Q: What does LAK give for ordered RuGe0.75Si0.25 (R3) (ε_biax = +2% in the (11-20) plane)?
A: The calculated minimum direct band gap is 0.330 eV.

In the lab, AlSb (F-43m) shows a smallest direct gap of 2.22 eV (zincblende, 298 K, electroreflectance).
Task: estimate the GW (G0W0@PBE) result for AlSb (F-43m).
Answer: calculated minimum direct band gap 2.027 eV

Task: estimate the DFT (r2SCAN) result for Mg3ZnTe4 (P-43m).
Answer: calculated minimum direct band gap 2.415 eV

Task: estimate the PBE0@PBE result for InGaSSe (Pm) ([100] axis strained uniaxially by +0.75%).
Answer: calculated minimum direct band gap 2.040 eV

Q: What does PBE0@PBE give for As3N5 (Imm2) (+2.4% equibiaxial strain in (100), other strain components zero)?
A: The calculated minimum direct band gap is 3.586 eV.

Q: What does hybrid DFT (HSE06) give for K2Te3 (Pnma) (+2.25% equibiaxial strain in (001), other strain components zero) (remark: doubtful: the k-points may have missed a band edge, or a crossing of bands)?
A: The calculated minimum direct band gap is 1.566 eV.

Q: What does PBE+D3(BJ) give for PbCdI4 (P3m1) (ε_biax = +1.2% in the (0001) plane)?
A: The calculated minimum direct band gap is 2.133 eV.

Task: estimate the revPBE result for ordered LiBr0.75Cl0.25 (Pm-3m).
Answer: calculated minimum direct band gap 5.367 eV

Measurements on BaTiO3 (P4mm) find a smallest direct gap of 3.05 eV (298 K, optical absorption).
Q: What does PBEsol+U give for rhombohedral BaTiO3?
A: The calculated minimum direct band gap is 3.286 eV.

Q: What does DFT (r2SCAN) give for LuGaPAs (Pmm2)?
A: The calculated minimum direct band gap is 1.054 eV.

Task: estimate the HSE06@PBE result for a free-standing 2D crystal of BiGe2SbS5 (in the InGe2SbS5 lattice).
Answer: calculated minimum direct band gap 1.088 eV

Q: What does DFT (PBEsol) give for Sn2ZrTiO6 (Pmm2) ([010] axis strained uniaxially by -3%)?
A: The calculated minimum direct band gap is 1.454 eV.